First-principles data

At the DFT-r2SCAN level, Ru2SiB2 in I4/mmm shows a reflectance (450 nm) of 46 %, a reflectance (550 nm) of 44 %, a reflectance (633 nm) of 42 % and a reflectance (650 nm) of 42 %. At the DFT-r2SCAN level, SrPt2SnSi in P4/nmm shows a states at Fermi level with spin-orbit coupling of 0.42 per eV per atom. According to DFT-r2SCAN, ordered Mg0.5Zn0.5Ni2 in F-43m has a mean Bader charge (Mg) of 1.63 e, a mean Bader charge (Ni) of -0.46 e and a mean Bader charge (Zn) of 0.23 e. At the DFT-r2SCAN level, SrYS2 in R-3m shows a bulk modulus of 74 GPa.